cyclo[C(CH)CCCHCH](ads) → CHC(C)CHCHC(ads) on the Si-terminated (111) surface of NiSi2 | rev-vdW-DF2 (remark: the saddle has no imaginary mode on a rigid slab) | stretched C–C distance of the dissociating bond in the transition state 2.47 Å | Q_ads^TS (Bader, net) -3.14 e | ZPE correction to the forward barrier -0.06 eV
cyclo[CCCHCHCH]* → CHCHCHCC* on Mo(111) | rev-vdW-DF2 | stretched C–C distance of the dissociating bond in the transition state 1.89 Å | imaginary frequency of the transition state (magnitude, rigid slab) 381 1/cm | Q_ads^TS (Bader, net) -1.80 e | ZPE correction to the forward barrier -0.09 eV
bond scission in C2H5* to give CH3* and CH2* on the N-terminated ε-TaN(10-11) slab | rev-vdW-DF2 | stretched C–C distance of the dissociating bond in the transition state 2.20 Å | imaginary frequency of the transition state (magnitude, rigid slab) 486 1/cm | Q_ads^TS (Bader, net) -0.75 e | ZPE correction to the forward barrier -0.14 eV
reaction chain-C6* → 2 CCC* on Ni/Si-terminated NiSi(111), chain-C6: a chain of bare carbon atoms | rev-vdW-DF2 (remark: the surface itself rearranges; the barrier may be too low, as DFT didn't follow the whole path) | stretched C–C distance of the dissociating bond in the transition state 2.43 Å | imaginary frequency of the transition state (magnitude, rigid slab) 206 1/cm | Q_ads^TS (Bader, net) -4.99 e | ZPE correction to the forward barrier -0.08 eV
dissociation step *CH2CCH → *CH2C + *CH on the (111) facet of Al3Sc terminated by both Al and Sc | rev-vdW-DF2 | stretched C–C distance of the dissociating bond in the transition state 2.11 Å | imaginary frequency of the transition state (magnitude, rigid slab) 359 1/cm | Q_ads^TS (Bader, net) -2.96 e | ZPE correction to the forward barrier -0.08 eV
scission of surface-bound CHCC(O)CCHCHC into surface-bound CCHCHCC(C)O and CH on Ir(111) | rev-vdW-DF2 | stretched C–C distance of the dissociating bond in the transition state 1.92 Å | imaginary frequency of the transition state (magnitude, rigid slab) 571 1/cm | Q_ads^TS (Bader, net) -1.01 e | ZPE correction to the forward barrier -0.09 eV
breakdown of CH2C(C)C(C)CHCHC already adsorbed on ruthenium (0001) into CH2C(C)CCHCHC* and adsorbed C | rev-vdW-DF2 | stretched C–C distance of the dissociating bond in the transition state 2.47 Å | imaginary frequency of the transition state (magnitude, rigid slab) 24 1/cm | Q_ads^TS (Bader, net) -1.69 e | ZPE correction to the forward barrier -0.07 eV
scission of surface-bound CH3C(CH2)O into surface-bound CH3CO and CH2 on Cu(111) | rev-vdW-DF2 | stretched C–C distance of the dissociating bond in the transition state 2.40 Å | imaginary frequency of the transition state (magnitude, rigid slab) 99 1/cm | Q_ads^TS (Bader, net) -0.76 e | ZPE correction to the forward barrier -0.13 eV
the reaction CH2CCH* → CH2C* + CH* on Co(0001) | rev-vdW-DF2 | stretched C–C distance of the dissociating bond in the transition state 1.85 Å | imaginary frequency of the transition state (magnitude, rigid slab) 460 1/cm | Q_ads^TS (Bader, net) -0.85 e | ZPE correction to the forward barrier -0.05 eV
fragmentation of surface-bound CH3C(C)(CH2)NH2 into surface-bound CH3C(CH2)NH2 and a carbon adatom on the (001) face of beta-Mo2N terminated by molybdenum and nitrogen | rev-vdW-DF2 | stretched C–C distance of the dissociating bond in the transition state 2.09 Å | imaginary frequency of the transition state (magnitude, rigid slab) 335 1/cm | Q_ads^TS (Bader, net) -1.30 e | ZPE correction to the forward barrier -0.05 eV
scission of surface-bound CHC(C)C into surface-bound CCC and CH on Ni(111) | rev-vdW-DF2 | stretched C–C distance of the dissociating bond in the transition state 1.94 Å | imaginary frequency of the transition state (magnitude, rigid slab) 421 1/cm | Q_ads^TS (Bader, net) -1.28 e | ZPE correction to the forward barrier -0.06 eV
CCCC(ads) → CCC(ads) + C(ads) on Si-terminated TaSi2(10-12) | rev-vdW-DF2 (remark: the surface itself rearranges) | stretched C–C distance of the dissociating bond in the transition state 1.91 Å | imaginary frequency of the transition state (magnitude, rigid slab) 427 1/cm | Q_ads^TS (Bader, net) -4.83 e | ZPE correction to the forward barrier -0.08 eV
the reaction CHCHCH* → C2H2* + CH* on Al/Rh-terminated RhAl(110) | rev-vdW-DF2 (remark: the saddle has no imaginary mode on a rigid slab; the barrier may be too low, as DFT didn't follow the whole path) | stretched C–C distance of the dissociating bond in the transition state 2.36 Å | Q_ads^TS (Bader, net) -1.74 e | ZPE correction to the forward barrier -0.10 eV
CH2CH(ads) → CH2(ads) + CH(ads) on C49-TiSi2(021) (Si termination, a < c < b) | rev-vdW-DF2 (remark: the barrier may be too low, as DFT didn't follow the whole path) | stretched C–C distance of the dissociating bond in the transition state 2.25 Å | imaginary frequency of the transition state (magnitude, rigid slab) 185 1/cm | Q_ads^TS (Bader, net) -2.07 e | ZPE correction to the forward barrier -0.12 eV
the reaction CCC* → C2* + C* on Rh(111) | rev-vdW-DF2 (remark: the barrier may be too low, as DFT didn't follow the whole path) | stretched C–C distance of the dissociating bond in the transition state 2.02 Å | imaginary frequency of the transition state (magnitude, rigid slab) 208 1/cm | Q_ads^TS (Bader, net) -0.92 e | ZPE correction to the forward barrier -0.06 eV
the reaction CHCHC* → CHC* + CH* on Si-terminated TiSi(210) (axes b < c < a) | rev-vdW-DF2 | stretched C–C distance of the dissociating bond in the transition state 2.10 Å | imaginary frequency of the transition state (magnitude, rigid slab) 371 1/cm | Q_ads^TS (Bader, net) -2.67 e | ZPE correction to the forward barrier -0.10 eV